{"compound": "RuK2Cl3Br3", "space_group": "R3m, rhombohedral", "system": "+3% biaxial (0001) strain at constant perpendicular cell length", "method": "PBE", "mean distance to the nearest neighbour [Å]": 2.674, "shortest distance from K to its first shell of neighbours [Å]": 3.504, "longest distance from K to its first shell of neighbours [Å]": 3.805}
{"compound": "CdCO3", "space_group": "Pnma", "system": "on the lattice of SrCO3", "method": "PBEsol", "mean distance to the nearest neighbour [Å]": 1.475, "mean distance from the Cd site to its 12 nearest neighbours [Å]": 2.715}
{"compound": "Hg2MnTe3", "space_group": "Cm, monoclinic", "system": "applied [010]–[001] shear of +4.5%", "method": "LDA", "mean distance to the nearest neighbour [Å]": 2.691, "shortest distance from Mn to its first shell of neighbours [Å]": 2.611, "longest distance from Mn to its first shell of neighbours [Å]": 2.669}
{"compound": "SnSiS2Se2", "system": "2D slab, ε_biax = +1.5% in plane", "method": "r2SCAN", "mean distance to the nearest neighbour [Å]": 2.453, "height between the outermost atoms [Å]": 2.888, "shortest distance from Sn to its first shell of neighbours [Å]": 2.585, "longest distance from Sn to its first shell of neighbours [Å]": 2.672}
{"compound": "CoMgO2", "space_group": "Pmc21, orthorhombic", "system": "-2.25% biaxial (001) strain at constant perpendicular cell length", "method": "PBEsol", "mean distance to the nearest neighbour [Å]": 1.920, "shortest distance from O to its first shell of neighbours [Å]": 1.916, "longest distance from O to its first shell of neighbours [Å]": 1.953}
{"compound": "PbRuO3", "space_group": "R3m", "system": "on the lattice of PbZrO3", "method": "PBE", "mean distance to the nearest neighbour [Å]": 2.064, "mean distance from the Ru site to its 6 nearest neighbours [Å]": 2.126}
{"compound": "Al2Se3", "space_group": "P61", "system": "on the lattice of Al2S3", "method": "PBE", "mean distance to the nearest neighbour [Å]": 2.366, "mean distance from the Se site to its 3 nearest neighbours [Å]": 2.438}
{"compound": "MoWSe2Te2", "space_group": "P3m1, trigonal", "system": "under uniaxial strain of +1.5% in the [11-20] direction, other dimensions fixed", "method": "rev-vdW-DF2", "mean distance to the nearest neighbour [Å]": 2.613, "shortest distance from W to its first shell of neighbours [Å]": 2.561, "longest distance from W to its first shell of neighbours [Å]": 2.733}
{"compound": "Al2InLuAs4", "space_group": "P4/mmm, tetragonal", "system": "lattice parameters set to ScInAl2As4 values", "method": "r2SCAN", "mean distance to the nearest neighbour [Å]": 2.711, "mean distance from the Lu site to its 6 nearest neighbours [Å]": 2.737}
{"compound": "WSSe", "space_group": "P-3m1", "system": "+3% shear strain between [1-100] and [11-20]", "method": "PBE+D3(BJ)", "mean distance to the nearest neighbour [Å]": 2.442, "shortest distance from W to its first shell of neighbours [Å]": 2.402, "longest distance from W to its first shell of neighbours [Å]": 2.542}
{"compound": "GeSe", "system": "2D slab, ε_biax = -3% in plane", "method": "PBEsol", "mean distance to the nearest neighbour [Å]": 2.518, "height between the outermost atoms [Å]": 2.719, "shortest distance from Se to its first shell of neighbours [Å]": 2.518, "longest distance from Se to its first shell of neighbours [Å]": 2.664}
{"compound": "NiFe2", "space_group": "P-3m1, trigonal", "system": "+1.5% biaxial (10-10) strain at constant perpendicular cell length", "method": "PBEsol", "mean distance to the nearest neighbour [Å]": 2.420, "shortest distance from Ni to its first shell of neighbours [Å]": 2.439, "longest distance from Ni to its first shell of neighbours [Å]": 2.464}
{"compound": "TaCaO3", "space_group": "Pm-3m, cubic", "system": "under uniaxial strain of +1.5% in the [110] direction, other dimensions fixed", "method": "PBEsol", "mean distance to the nearest neighbour [Å]": 2.164, "shortest distance from Ca to its first shell of neighbours [Å]": 2.819, "longest distance from Ca to its first shell of neighbours [Å]": 2.861}
{"compound": "GeSi5", "space_group": "P3m1, trigonal", "system": "under uniaxial strain of +2% in the [0001] direction, other dimensions fixed", "method": "PBE", "mean distance to the nearest neighbour [Å]": 2.394, "shortest distance from Si to its first shell of neighbours [Å]": 2.389, "longest distance from Si to its first shell of neighbours [Å]": 2.459}
{"compound": "Ru3TiCN3", "space_group": "P3m1, trigonal", "system": "lattice parameters set to TiMo3CN3 values", "method": "PBE", "mean distance to the nearest neighbour [Å]": 2.017, "mean distance from the Ru site to its 6 nearest neighbours [Å]": 2.207}
{"compound": "ZrAgZnC2", "space_group": "I-4m2", "system": "-2.4% biaxial strain in the (001) plane, other dimensions held", "method": "PBE", "mean distance to the nearest neighbour [Å]": 2.099, "shortest distance from C to its first shell of neighbours [Å]": 2.063, "longest distance from C to its first shell of neighbours [Å]": 2.153}
{"compound": "ZrWGe", "space_group": "Ima2", "system": "on the lattice of ZrWSi", "method": "PBEsol", "mean distance to the nearest neighbour [Å]": 2.612, "mean distance from the Ge site to its 10 nearest neighbours [Å]": 2.633}
{"compound": "Ga4N2PAs", "space_group": "I-42m", "system": "+3% biaxial strain in the (110) plane, other dimensions held", "method": "r2SCAN", "mean distance to the nearest neighbour [Å]": 2.160, "shortest distance from N to its first shell of neighbours [Å]": 2.081, "longest distance from N to its first shell of neighbours [Å]": 2.119}
{"compound": "chalcopyrite SnMgAs2", "system": "lattice parameters set to CdSnAs2 values", "method": "PBEsol", "mean distance to the nearest neighbour [Å]": 2.630, "mean distance from the Mg site to its 4 nearest neighbours [Å]": 2.632}
{"compound": "InCu2Lu", "space_group": "Fm-3m, cubic", "system": "lattice parameters set to LuAu2In values", "method": "PBEsol", "mean distance to the nearest neighbour [Å]": 2.943, "mean distance from the Cu site to its 8 nearest neighbours [Å]": 2.943}
{"compound": "SnGeTe2", "space_group": "R-3m", "system": "+6.75% shear strain between [1-100] and [0001]", "method": "PBEsol", "mean distance to the nearest neighbour [Å]": 2.921, "shortest distance from Ge to its first shell of neighbours [Å]": 2.888, "longest distance from Ge to its first shell of neighbours [Å]": 3.018}
{"compound": "InN", "space_group": "F-43m, cubic", "system": "under uniaxial strain of +2% in the [111] direction, other dimensions fixed", "method": "PBE", "mean distance to the nearest neighbour [Å]": 2.193, "shortest distance from In to its first shell of neighbours [Å]": 2.193, "longest distance from In to its first shell of neighbours [Å]": 2.206}
{"compound": "TiSiO4", "space_group": "I-4, tetragonal", "system": "lattice parameters set to GeSiO4 values", "method": "PBEsol", "mean distance to the nearest neighbour [Å]": 1.655, "mean distance from the Ti site to its 4 nearest neighbours [Å]": 1.799}
{"compound": "Zr2Sn2Te3Se5", "system": "sheet", "method": "PBE", "mean distance to the nearest neighbour [Å]": 2.744, "height between the outermost atoms [Å]": 3.803, "lattice constant a [Å]": 7.674, "lattice constant b [Å]": 13.95, "mean distance from the Sn site to its 6 nearest neighbours [Å]": 2.845}
{"compound": "Sn2Au2CuAg", "space_group": "Cmcm, orthorhombic", "system": "+2.4% biaxial (001) strain at constant perpendicular cell length", "method": "PBE", "mean distance to the nearest neighbour [Å]": 2.797, "shortest distance from Sn to its first shell of neighbours [Å]": 2.838, "longest distance from Sn to its first shell of neighbours [Å]": 3.235}
{"compound": "Zr2Hf3S10", "system": "2D slab, uniaxial strain of +1.5% parallel to the shortest primitive vector, no Poisson relaxation", "method": "r2SCAN", "mean distance to the nearest neighbour [Å]": 2.548, "height between the outermost atoms [Å]": 2.867, "shortest distance from Hf to its first shell of neighbours [Å]": 2.537, "longest distance from Hf to its first shell of neighbours [Å]": 2.556}
{"compound": "TiHfSrBaO6", "space_group": "F-43m, cubic", "system": "-2.25% biaxial (001) strain at constant perpendicular cell length", "method": "PBEsol", "mean distance to the nearest neighbour [Å]": 2.110, "shortest distance from Sr to its first shell of neighbours [Å]": 2.783, "longest distance from Sr to its first shell of neighbours [Å]": 2.816}
{"compound": "TiO2(B)", "space_group": "C2/m", "system": "+2.4% biaxial strain in the (010) plane, other dimensions held", "method": "PBEsol", "mean distance to the nearest neighbour [Å]": 1.869, "shortest distance from Ti to its first shell of neighbours [Å]": 1.783, "longest distance from Ti to its first shell of neighbours [Å]": 2.197}
{"compound": "RuOCl2", "system": "2D slab, ε_biax = +1% in plane", "method": "PBE", "mean distance to the nearest neighbour [Å]": 2.132, "height between the outermost atoms [Å]": 3.199, "shortest distance from Cl to its first shell of neighbours [Å]": 2.409, "longest distance from Cl to its first shell of neighbours [Å]": 2.409}
{"compound": "CuO", "space_group": "P42/mmc", "system": "+2.4% biaxial strain in the (001) plane, other dimensions held", "method": "PBEsol", "mean distance to the nearest neighbour [Å]": 1.956, "shortest distance from Cu to its first shell of neighbours [Å]": 1.956, "longest distance from Cu to its first shell of neighbours [Å]": 1.956}
{"compound": "NbAlO4", "space_group": "Imm2, orthorhombic", "system": "+3% biaxial (001) strain at constant perpendicular cell length", "method": "PBE", "mean distance to the nearest neighbour [Å]": 1.878, "shortest distance from Al to its first shell of neighbours [Å]": 1.837, "longest distance from Al to its first shell of neighbours [Å]": 2.013}
{"compound": "MoSe2", "system": "sheet, +0.5% uniaxial strain along a shortest lattice vector", "method": "PBE", "mean distance to the nearest neighbour [Å]": 2.540, "height between the outermost atoms [Å]": 3.335, "shortest distance from Se to its first shell of neighbours [Å]": 2.540, "longest distance from Se to its first shell of neighbours [Å]": 2.544, "transverse strain in the plane [%]": -0.115}